{"formula": "LaYAl2O6", "sg": "R32", "case": "Zr incorporated on the Y sublattice (Zr_Y), 1 in 4", "xc": "PET-OMat-S (machine-learned potential)", "substitutional energy [eV]": 2.41}